DFT results

According to GGA-PBEsol, BiNbLi2O6 [R-3] (+2.25% (0001) biaxial strain) (remark: doubtful) has a hole effective mass m_h* harmonically averaged over directions of 2.244 m₀.